{"compound": "dissociation of adsorbed HF into adsorbed F and H on Si-terminated NbSi2(10-12) precovered with 16.3 F per nm²", "system": "1.53 nm² cell", "method": "r²SCAN+rVV10//rev-vdW-DF2", "remark": "the same calculation in rev-vdW-DF2 missed its lab check on clean surfaces' barriers; the layer has a lower arrangement that the search missed; the barrier may be too high, as the path starts above the reactants' lowest state; the surface itself rearranges; the layer rearranges into a higher form than its reference, and a lower one may exist; may include a further rebuilding of the surface", "E_TS relative to the gas-phase reactant [eV]": 0.96, "change in transition-state energy from the clean surface, with both energies relative to the gas [eV]": 1.04}
{"compound": "the reaction (CH3)3CNH2* → (CH3)3CNH* + H* on Mo(110) precovered with 5.3 I per nm²", "system": "1.12 nm² cell", "method": "RPBE//rev-vdW-DF2", "remark": "the layer rearranges into a higher form than its reference, and a lower one may exist; any barrier to entering the layer is left out", "E_TS relative to the gas-phase reactant [eV]": 1.81}